Simulation summary

PBEsol run on trigonal Te(0001) slab, 4.0-Å-thick slab finished: surface energy σ = 0.61 J/m2
PET-MAD-S 1.6 (machine-learned potential) run on TaTiC2(1 1 0) slab (P4/mmm), 6.6-Å-thick slab finished: surface energy σ = 1.85 J/m2
LDA run on β-Si3N4(0001) slab, 7.3-Å-thick slab (remark: doubtful: it includes the strain energy of another functional's geometry) finished: surface energy σ = 3.12 J/m2 [measured: Si3N4 (phase not stated): mean surface energy 1.8 J/m² (powder, clean, not oxidised)]
PBE+D3(BJ) run on Li3Al2(0001) slab (R-3m), 9.4-Å-thick slab (remark: doubtful: it includes the strain energy of another functional's geometry) finished: surface energy σ = 2.14 J/m2
AM05 run on ScTiN2 (Pmmn), (010) surface, 6.6 Å film (remark: doubtful: it includes the strain energy of another functional's geometry) finished: surface energy σ = 1.32 J/m2
PBE run on YScIn2N4 (C2/m), (010) surface, 5.0 Å film finished: surface energy σ = 2.00 J/m2
EAM (force field) run on Fe2Co(0 1 0) slab (Fmmm), 6.0-Å-thick slab finished: surface energy σ = 1.67 J/m2
PBE run on NbNi3(1 0 0) slab (Pmmn), 8.5-Å-thick slab finished: surface energy σ = 2.14 J/m2
LDA run on MoSi2-type FeAl2(1 0 0) slab, 4.5-Å-thick slab (remark: doubtful) finished: surface energy σ = 2.95 J/m2
PBEsol run on Ge2SiC(11-20) slab (P3m1), 3.5-Å-thick slab finished: surface energy σ = 0.49 J/m2
PET-OMAD-S (machine-learned potential) run on InAl2As3(11-20) slab (P3m1), 4.1-Å-thick slab finished: surface energy σ = 0.58 J/m2
PBE run on HfSiO4 (I41/amd), (110) surface, 7.0 Å film finished: surface energy σ = 1.20 J/m2
PET-MAD-S 1.6 (machine-learned potential) run on TiVSi4(1 1 0) slab (F222), 4.0-Å-thick slab finished: surface energy σ = 2.00 J/m2
PBE+D3(BJ) run on GaAlAsSb (P3m1), (11-20) surface, 8.4 Å film finished: surface energy σ = 0.65 J/m2
PBEsol run on MnFeCo2(0 1 0) slab (Imm2), 4.0-Å-thick slab finished: surface energy σ = 2.54 J/m2
PBE+D3(BJ) run on Li3Bi(0001) slab (P6_3/mmc), 12.8-Å-thick slab (remark: doubtful: it includes the strain energy of another functional's geometry) finished: surface energy σ = 0.59 J/m2
LDA run on TaMoCN (P-6m2), (11-20) surface, 10.8 Å film (remark: doubtful: it includes the strain energy of another functional's geometry) finished: surface energy σ = 1.67 J/m2
r2SCAN+SOC run on alpha-quartz GeO2 (P3121), (0001) surface, 17.1 Å film (remark: doubtful: it includes the strain energy of another functional's geometry) finished: surface energy σ = 0.78 J/m2
WC run on chalcopyrite CuGaTe2(1 1 0) slab, 4.2-Å-thick slab (remark: doubtful: it includes the strain energy of another functional's geometry) finished: surface energy σ = 0.38 J/m2
PBEsol run on ThPb(11-20) slab (R-3m), 7.0-Å-thick slab finished: surface energy σ = 1.07 J/m2
PET-OMAD-S (machine-learned potential) run on ZnBi (Pbca), (001) surface, 4.1 Å film finished: surface energy σ = 0.29 J/m2
PET-MAD-S 1.6 (machine-learned potential) run on TaSiC2 (R3m), (11-20) surface, 4.8 Å film finished: surface energy σ = 2.22 J/m2
PET-MAD-S 1.6 (machine-learned potential) run on rock-salt TiN (Fm-3m), (001) surface, 4.2 Å film finished: surface energy σ = 1.52 J/m2
optB86b-vdW run on WGeSi(1 0 0) slab (I4mm), 6.5-Å-thick slab (remark: doubtful: it includes the strain energy of another functional's geometry) finished: surface energy σ = 2.59 J/m2
PET-OMat-S (machine-learned potential) run on Ta3CN2 (Amm2), (010) surface, 9.2 Å film finished: surface energy σ = 2.75 J/m2
MEAM (force field) run on FeCoNi(0 1 0) slab (Imm2), 7.0-Å-thick slab finished: surface energy σ = 2.22 J/m2
MS2 run on gamma-TaNO(1 0 0) slab, 6.2-Å-thick slab (remark: doubtful: it includes the strain energy of another functional's geometry) finished: surface energy σ = 0.76 J/m2
PBEsol run on Ni2CuSn(1 0 0) slab (Ama2), 6.4-Å-thick slab finished: surface energy σ = 1.43 J/m2
PBE run on NiZnSn2(10-10) slab (P-3m1), 11.0-Å-thick slab finished: surface energy σ = 0.74 J/m2
PBE run on γ-TiAl (P4/mmm), (110) surface, 16.0 Å film finished: surface energy σ = 1.64 J/m2
PET-OMat-S (machine-learned potential) run on Pd2Pt4Ge3(0 1 0) slab (Amm2), 11.5-Å-thick slab finished: surface energy σ = 1.20 J/m2
EAM (force field) run on 4H-Cu(0001) slab, 18.7-Å-thick slab finished: surface energy σ = 1.22 J/m2 [measured: Cu (Fm-3m): mean surface energy 1.65 J/m²]